Computed values

With r2SCAN, we obtain for CaMnFeAs$_{2}$ (space group I-4m2) (remark: elastically unstable) an elastic constant C$_{11}$ of 109 GPa, an elastic constant C$_{12}$ of 43.1 GPa, an elastic constant C$_{13}$ of 35.5 GPa, an elastic constant C$_{33}$ of 84.2 GPa, an elastic constant C$_{44}$ of 1.0 GPa and an elastic constant C$_{66}$ of 38.0 GPa. Calculations on LaCuZn (space group Pmma) with r2SCAN yield an elastic constant C$_{44}$ of 15.2 GPa, an elastic constant C$_{55}$ of 19.1 GPa and an elastic constant C$_{66}$ of 13.4 GPa. Calculations on C$_{2}$H$_{3}$CdCl$_{2}$N$_{3}$S (space group P2$_{1}$/c) with r2SCAN+rVV10 yield an elastic constant C$_{11}$ of 18.2 GPa, an elastic constant C$_{12}$ of 16.1 GPa, an elastic constant C$_{13}$ of 15.7 GPa, an elastic constant C$_{22}$ of 58.9 GPa, an elastic constant C$_{23}$ of 17.5 GPa and an elastic constant C$_{33}$ of 30.4 GPa. Calculations on MgAl$_{4}$S$_{7}$ (space group Pmn2$_{1}$) with r2SCAN yield an elastic constant C$_{44}$ of 10.5 GPa, an elastic constant C$_{55}$ of 19.0 GPa and an elastic constant C$_{66}$ of 19.3 GPa. Calculations on V2WIr3 (space group P4/mmm) with r2SCAN yield an elastic constant C$_{11}$ of 604 GPa, an elastic constant C$_{12}$ of 120 GPa, an elastic constant C$_{13}$ of 223 GPa, an elastic constant C$_{33}$ of 501 GPa, an elastic constant C$_{44}$ of 179 GPa and an elastic constant C$_{66}$ of 81.8 GPa. Calculations on Li$_{2}$MgIr (space group P-43m) with r2SCAN yield an elastic constant C$_{11}$ of 83.5 GPa, an elastic constant C$_{12}$ of 57.9 GPa and an elastic constant C$_{44}$ of 54.1 GPa. Calculations on MgV$_{3}$O$_{9}$ (space group C2/c) with r2SCAN yield an elastic constant C$_{44}$ of 13.1 GPa, an elastic constant C$_{55}$ of 22.4 GPa, an elastic constant C$_{66}$ of 26.3 GPa, an elastic constant C$_{15}$ of -3.5 GPa, an elastic constant C$_{25}$ of 8.0 GPa and an elastic constant C$_{35}$ of -3.1 GPa. With r2SCAN, we obtain for Mg$_{3}$Zr$_{2}$Cu$_{4}$ (space group P-3m1) an elastic constant C$_{11}$ of 172 GPa, an elastic constant C$_{12}$ of 60.1 GPa, an elastic constant C$_{13}$ of 52.8 GPa, an elastic constant C$_{33}$ of 174 GPa, an elastic constant C$_{44}$ of 40.6 GPa and an elastic constant C$_{14}$ of -15.6 GPa.